{"formula": "clean copper (100) surface", "case": "aniline adsorbed, simulation cell cross-section 1.01 nm²", "xc": "r2SCAN+rVV10", "shortest distance from the molecule's C to the surface's Cu [Å]": 2.20, "shortest distance from the molecule's N to the surface's Cu [Å]": 2.22, "net Bader charge of the adsorbed molecule [e]": -0.14}